- Co (R-3m): PBEsol DOS near E<sub>F</sub> (about ±0.2 eV) 0.943 states/eV per atom, ⟨v<sub>F</sub>⟩ 3.298 10⁵ m/s, spin polarisation of the electronic states near the Fermi level -67.10 %, maximum site-projected spin moment 1.594 Bohr magnetons; vs measured: Co (phase not stated): ordered moment 1.71 μB (for Co, net of 3d and 4s parts, neutron diffraction)
- YbPd<sub>2</sub>Pt (P4/mmm), (001) in-plane biaxial strain of +0.8%: LDA+SOC (remark: doubtful: the average over energy may be far from the value at the Fermi level itself, and can even change the other way) DOS near E<sub>F</sub> (about ±0.2 eV) 4.361 states/eV per atom
- rutile RuO<sub>2</sub>: OFR2 DOS near E<sub>F</sub> (about ±0.2 eV) 0.556 states/eV per atom
- Sc<sub>3</sub>S<sub>4</sub> (C2/m): AM05 DOS near E<sub>F</sub> (about ±0.2 eV) 0.302 states/eV per atom
- HfZrMoTe6 (P3m1): TPSS DOS near E<sub>F</sub> (about ±0.2 eV) 0.422 states/eV per atom
- Sn2GeSiP4 (I-4): LAK DOS near E<sub>F</sub> (about ±0.2 eV) 0.121 states/eV per atom
- Fe<sub>4</sub>Co<sub>4</sub>PtNi (Amm2), -4.5% uniaxial deformation along [001]: PBEsol DOS near E<sub>F</sub> (about ±0.2 eV) 1.172 states/eV per atom, spin polarisation of the electronic states near the Fermi level -36.08 %, maximum site-projected spin moment 2.587 Bohr magnetons, uniaxial normal stress (compression negative) -5.447 GPa
- Sr₂ZrIrO₆ (#12), under 2 GPa: LDA DOS near E<sub>F</sub> (about ±0.2 eV) 0.540 states/eV per atom, maximum site-projected spin moment 0.000 Bohr magnetons
- LiNi<sub>2</sub> (Fd-3m): OFR2 DOS near E<sub>F</sub> (about ±0.2 eV) 0.750 states/eV per atom
- Cd<sub>2</sub>Pb<sub>2</sub>SnSe<sub>5</sub> (I4/mmm), at 4 gigapascals: LDA DOS near E<sub>F</sub> (about ±0.2 eV) 0.128 states/eV per atom
- PtAuO2 (P2/m), -2% uniaxial strain along [001]: r2SCAN DOS near E<sub>F</sub> (about ±0.2 eV) 0.364 states/eV per atom, strain energy 2.766 meV per atom, uniaxial normal stress (compression negative) -2.720 GPa
- FeCoPt<sub>2</sub> (P4/mmm), fixed MoCoPt<sub>2</sub> cell: PBEsol DOS near E<sub>F</sub> (about ±0.2 eV) 0.766 states/eV per atom, ⟨v<sub>F</sub>⟩ 3.836 10⁵ m/s, spin polarisation of the electronic states near the Fermi level -44.55 %, maximum site-projected spin moment 3.036 Bohr magnetons, spin-orbit-induced magnetic anisotropy energy (positive for an easy axis) 0.854 meV per atom, K<sub>MCA</sub> (> 0 for an easy axis) 9.897 MJ/m³
- TiMnCrO<sub>6</sub> (P312): r2SCAN (remark: not the ground state; doubtful: the cell's symmetry or starting geometry may have kept it from a lower structure) DOS near E<sub>F</sub> (about ±0.2 eV) 0.375 states/eV per atom
- Ni<sub>2</sub>In<sub>3</sub>Bi (Fmm2): BEEF-vdW DOS near E<sub>F</sub> (about ±0.2 eV) 0.533 states/eV per atom
- ordered Zr<sub>3</sub>Ga<sub>0.5</sub>Al<sub>0.5</sub> (P-6m2): HSE06 DOS near E<sub>F</sub> (about ±0.2 eV) 0.586 states/eV per atom
- TiVIr<sub>6</sub> (P-6m2): MS1 DOS near E<sub>F</sub> (about ±0.2 eV) 0.598 states/eV per atom
- Mn<sub>2</sub>CuPb (F-43m): PBEsol+SOC DOS near E<sub>F</sub> (about ±0.2 eV) 0.533 states/eV per atom, maximum site-projected spin moment 3.424 Bohr magnetons, maximum on-site orbital magnetic moment (absolute value) 0.051 Bohr magnetons
- CrWO<sub>3</sub> (R-3c): PBEsol DOS near E<sub>F</sub> (about ±0.2 eV) 0.584 states/eV per atom, spin polarisation of the electronic states near the Fermi level 35.96 %, maximum site-projected spin moment 3.376 Bohr magnetons
- CaRh<sub>3</sub>Ge<sub>2</sub> (P6/mmm): LDA (remark: doubtful: the k-mesh, or the interpolation on it, may be too coarse) DOS near E<sub>F</sub> (about ±0.2 eV) 0.326 states/eV per atom
- Ti<sub>3</sub>NbCoAl<sub>5</sub> (P4mm), -3% uniaxial deformation along [001]: r2SCAN+rVV10 DOS near E<sub>F</sub> (about ±0.2 eV) 0.739 states/eV per atom
- BaSrRhGe (R3m), under biaxial strain of -3% in the (0001) plane, other dimensions fixed: SG4 DOS near E<sub>F</sub> (about ±0.2 eV) 1.042 states/eV per atom, strain energy 19.26 meV per atom, mean in-plane normal stress in the tension-positive convention -3.191 GPa
- Ni<sub>3</sub>Si<sub>4</sub> (C2/m), under biaxial strain of +2.4% in the (010) plane, other dimensions fixed: PBEsol DOS near E<sub>F</sub> (about ±0.2 eV) 0.336 states/eV per atom, strain energy 16.89 meV per atom, mean in-plane normal stress in the tension-positive convention 8.634 GPa
- Pt6Se (R-3m): MVS DOS near E<sub>F</sub> (about ±0.2 eV) 0.616 states/eV per atom
- Hf2Nb2B3 (C2/m): PBEsol DOS near E<sub>F</sub> (about ±0.2 eV) 0.477 states/eV per atom
- HNiS<sub>2</sub> (Pmn2<sub>1</sub>): LDA DOS near E<sub>F</sub> (about ±0.2 eV) 0.264 states/eV per atom
- WC-type ZrTe: HSE06 DOS near E<sub>F</sub> (about ±0.2 eV) 0.098 states/eV per atom
- Y<sub>2</sub>Ni<sub>2</sub>Zn (Immm), +0.75% [100]/[010] shear strain: r2SCAN DOS near E<sub>F</sub> (about ±0.2 eV) 0.629 states/eV per atom, strain energy 0.167 meV per atom, tangential stress 0.393 GPa
- NdRu₂CP (Cmcm): OFR2 DOS near E<sub>F</sub> (about ±0.2 eV) 0.668 states/eV per atom, spin polarisation of the electronic states near the Fermi level 44.38 %, maximum site-projected spin moment 2.326 Bohr magnetons
- CaCuO<sub>2</sub> (P2<sub>1</sub>/m), at 6 gigapascals: LDA DOS near E<sub>F</sub> (about ±0.2 eV) 0.257 states/eV per atom
- Ta<sub>3</sub>Ir<sub>3</sub>Cu<sub>4</sub> (P3m1): PBEsol DOS near E<sub>F</sub> (about ±0.2 eV) 0.896 states/eV per atom
- ReNi<sub>7</sub> (Fm-3m): LDA (VWN) DOS near E<sub>F</sub> (about ±0.2 eV) 1.659 states/eV per atom, spin polarisation of the electronic states near the Fermi level -10.70 %, maximum site-projected spin moment 0.256 Bohr magnetons
- Mn<sub>3</sub>Si (Pm-3n), at 6 gigapascals: r2SCAN DOS near E<sub>F</sub> (about ±0.2 eV) 0.966 states/eV per atom, spin polarisation of the electronic states near the Fermi level 63.96 %, maximum site-projected spin moment 1.685 Bohr magnetons; vs measured: Mn3Si (D0_3, Fm-3m) at ambient pressure: ordered moment 1.72 μB (for Mn, 4.2 K, C site)